r2SCAN+rVV10 run on NiCs2O2 [I4/mmm, No. 139] finished: volume per atom = 25.4 Å3/atom
DFT-r2SCAN run on GaRh12Co3 [Im-3m, No. 229] finished: shear modulus μ = 114 GPa, modulus of elasticity = 298 GPa
DFT-r2SCAN run on MoHf4MgN6 [C2/m, No. 12], interstitial hydrogen atom finished: binding energy of an extra hydrogen atom to the host lattice = -1.70 eV, lattice volume expansion due to a single hydrogen interstitial = 3.8 Å3, change in total magnetic moment of the cell on adding one H atom = 0.00 μB
r2SCAN+rVV10 run on Zr3C2 [P-3m1, No. 164], spin-paired calculation finished: theoretical density = 6.33 g cm⁻³, energy of cohesion = 7.53 eV per atom, DOS at the Fermi level = 0.487 per eV per atom
DFT-r2SCAN run on Pt6Co [P-3m1, No. 164] (remark: the magnetic order is undecided) finished: maximum local magnetic moment = 2.22 μB, volume magnetization μ_0M = 0.00 T, magnitude of the spin polarisation P at the Fermi energy = 0.00 %, energy of the lowest non-ferromagnetic order relative to the ferromagnetic state = -4 meV per magnetic atom
the study of a defect (r2SCAN, along one configuration coordinate) run on magnesium metasilicate (MgSiO3) [Pbcn, No. 60], nitrogen on the oxygen site finished: full width at half maximum of the defect emission at 300 K = 0.84 eV, defect electron-phonon coupling strength (Huang-Rhys S) = 15.3
DFT-r2SCAN run on Zn3TeSe2 [P3m1, No. 156] finished: volume per atom = 24.7 Å3/atom
r2SCAN+rVV10 run on Mg3Mn2C5N10 [C2/m, No. 12] finished: m*_DOS,e = 2.03 m0, m*_DOS,h = 3.07 m0, minimum interband spacing to the next-higher band over near-edge electron states = 0.07 eV, electron effective mass in the lightest direction = 1.07 m0, maximum directional electron effective mass = 17.09 m0, abs(E_c↑ − E_c↓) = 0.00 eV
DFT-r2SCAN run on Ni3CoZr4Ge4 [P-43m, No. 215] finished: net magnetic moment μ = 0.08 Bohr magnetons per atom
r2SCAN+U run on V4GaMg3P16O48 [P2, No. 3] (remark: the magnetic order is undecided) finished: net magnetic moment μ = 0.01 Bohr magnetons per atom
DFT-r2SCAN run on Pd4ZnAs [Pnma] finished: volume per atom = 15.1 Å3/atom
r2SCAN+rVV10 run on Ni5BaCs8Te10 [Cm, No. 8] finished: net magnetic moment μ = 0.00 Bohr magnetons per atom